compound  symmetry  theory  remark  result
Mg4SeSTe2  Ama2  PBEsol  -  hole mass (harmonic mean over directions) 0.474 m_e; energy relative to the I-4 order 19.70 meV/atom
YCa2SbO6  Fm-3m, cubic  PBEsol  doubtful  hole mass (harmonic mean over directions) 1.305 m_e